DFT results

Mo_6 cluster on TiN(111) with NH at 100% of the next-layer N sites by r²SCAN+rVV10 (remark: an idealized termination; this method missed its lab check; reactions weren't searched for, so a lower one may exist) => energy of the surface-bond-breaking configuration relative to the lowest-energy intact configuration -7.32 eV
a 2-atom Cu cluster on Si(111), with one CH3 on each top Si atom by r²SCAN+rVV10 (remark: this method missed its lab check; reactions weren't searched for, so a lower one may exist) => energy of the surface-bond-breaking configuration relative to the lowest-energy intact configuration 0.41 eV
cluster of 6 Pt atoms on W(110) precovered with 0.5 ML of O at threefold sites in a (2×1) pattern by r²SCAN+rVV10 (remark: this method missed its lab check; reactions weren't searched for, so a lower one may exist) => energy of the surface-bond-breaking configuration relative to the lowest-energy intact configuration -4.63 eV
cluster of 3 Nb atoms on pristine, unpassivated wurtzite ZnO(10-10) by r²SCAN+rVV10 (remark: this method missed its lab check; reactions weren't searched for, so a lower one may exist) => energy of the surface-bond-breaking configuration relative to the lowest-energy intact configuration -2.55 eV
Co_6 cluster on α-cristobalite SiO$_2$(101) (4.9 Si-H/nm²) by r²SCAN+rVV10 (remark: this method missed its lab check; reactions weren't searched for, so a lower one may exist) => energy of the surface-bond-breaking configuration relative to the lowest-energy intact configuration -1.09 eV
Re_6/θ-TaN(0001) with 1 ML NH occupying the next N sites by PBEsol (remark: an idealized termination; the same calculation in r2SCAN+rVV10 missed its lab check; reactions weren't searched for, so a lower one may exist) => energy of the surface-bond-breaking configuration relative to the lowest-energy intact configuration -2.36 eV
Zn2 adsorbed on single-layer 1T-SnS$_2$ by r²SCAN+rVV10 (remark: this method missed its lab check; reactions weren't searched for, so a lower one may exist) => energy of the surface-bond-breaking configuration relative to the lowest-energy intact configuration 0.11 eV